Li₂HfV in #47 was studied in PBE, where its average volume per atom equals 17.4 Å3/atom.
ordered ZnSe₀.₅S₀.₅ in #156 (SL with (m, n) = (2, 2)) was studied in PET-OMat-S (machine-learned potential), where its average volume per atom equals 21.9 Å3/atom.